We ran r2SCAN+rVV10 on a surface O atom (bonded to Si, and to C of the adsorbate; 0.3 Å below the adsorbate-free surface's top heavy atom) beside reacted CH2 (turned into CH3 (with H from the slab, on O)) on low-cristobalite SiO2 (101) facet terminated by single silanols at 4.9/nm² (0.61 nm⁻² coverage) (remark: other products may be lower) and found that its internuclear distance of the oxygen-silicon bond is 1.63 angstrom and its substrate–adsorbate bond distance d(O–C) is 1.43 angstrom.